Task: estimate the r²SCAN result for a-FeWB (atomic ratio Fe:W:B = 67:12:21) (remark: a learned potential made the glass).
Answer: density ρ 9.35 g/cm3

Task: estimate the r2SCAN+rVV10 result for amorphous B46Si40C14 at 2.492 g/cm³ (remark: a learned potential made the glass; this method failed its lab check; its conductivities tend to be low).
Answer: κAF(300 K) 0.913 W/m·K and thermal diffusivity coefficient at room temperature 0.418 mm²/s

Q: What does r2SCAN+rVV10 give for amorphous Zr54Y46 oxynitride with 5% N (remark: a learned potential made the glass)?
A: The density ρ is 5.249 g/cm3, the tensile modulus is 126.157 GPa, the mean number of nearest neighbours around a cation is 6.291, the mean bond length is 2.211 Å and the formation energy per atom is -3.641 eV/atom.

Q: What does r2SCAN+rVV10 give for melt-quenched amorphous Si–Al–O–N (27.2 at.% Si, 11.7 at.% Al, 39.8 at.% O and 21.4 at.% N) (remark: a learned potential made the glass; this method failed its lab check; its conductivities tend to be low)?
A: The kAF (T = 600 K) is 1.42 W/m·K.